| crystal | space group | case | functional | remark | CQ(¹⁷O) [MHz] | spin density integrated over the atom's Voronoi cell [electrons] |
|---|---|---|---|---|---|---|
| monoclinic InGaZnO4 (IGZO) | No. 10 | complex formed by a vacancy on the zinc sublattice and zinc-site aluminum, Ga and Zn ordered in rows, charge 0, spin 1/2, about C1 symmetry, nucleus: O with 2 Ga at 1.87 to 2.17 Å and 2 Zn at 2.04 Å, 2.49 Å from the atom with the most spin | r2SCAN on HSE06 geometries | this charge is never the stable one | -3.08 | 0.112 |